| Formula | Space group | Case | Functional | Remark | Conduction-band effective mass [m_0] |
|---|---|---|---|---|---|
| YAl2BN4 | Cm | at 6 GPa | r2SCAN+rVV10 | - | 0.88 |
| trigonal C1 O8 Si3 | P3, no. 143 | - | r2SCAN | - | 0.57 |
| orthorhombic Mo1 Se8 W3 | Imm2, no. 44 | -0.75% biaxial strain in the (010) plane | PBE | doubtful | 0.46 |
| GaBiO4 | P3121 | - | PBEsol | - | 0.40 |
| orthorhombic Cr2 Mg1 O4 | Cmc21, no. 36 | - | PBE | - | 2.03 |
| tetragonal K1 La1 O6 Sn2 | P4/mmm, no. 123 | - | r2SCAN | - | 0.24 |
| orthorhombic O6 Pb2 Sn1 Ti1 | Pmm2, no. 25 | -0.8% biaxial strain in the (001) plane | LDA | - | 0.76 |
| cubic Ba1 F3 Na1 | Pm-3m, no. 221 | - | PBEsol | - | 0.65 |
| Ca2BiTaO6 | Pmm2 | - | r2SCAN+rVV10 | - | 2.16 |
| tetragonal O9 Pb3 Ti2 Zr1 | P4/mmm, no. 123 | - | PBEsol | - | 0.71 |
| rhombohedral Li8 O6 Ti1 | R-3, no. 148 | - | PBE+U | doubtful | 4.28 |
| trigonal Cd2 S1 Se1 | P3m1, no. 156 | +0.5% uniaxial strain along [11-20] | PBEsol | - | 0.08 |
| HfSn3O8 | Pmmm | at 4.5 GPa | r2SCAN | - | 0.23 |
| monoclinic Al4 As1 Sb3 | Cm, no. 8 | +1.5% biaxial strain in the (010) plane, other dimensions held | PBE | - | 0.08 |
| MgZnO2 | P3m1 | +2% biaxial strain in the (10-10) plane, other dimensions held | PBEsol | - | 0.23 |
| trigonal C2 Si1 Zr1 | P3m1, no. 156 | - | PBEsol | - | 0.54 |